DFT results

formula & symmetry & system & method & calculated electronic band gap [eV] \\
\hline
Ni7Si & Fm-3m, no. 225 & -1.2% uniaxial strain along [111] & r2SCAN meta-GGA & 0.0 \\